Calculated properties

compound & symmetry & system & method & result \\
\hline
K₂RuF₂Cl₄ & C2/m, monoclinic & - & r2SCAN & largest local spin magnetic moment μ$_{spin}$ 1.593 μ_B \\
Hf3Co4Ge4 & C2/m & Ti substituting for Hf (6-fold site), 1 in 9 & PET-OMat-S (machine-learned potential) & substitution energy E$_{sub}$ 0.44 eV \\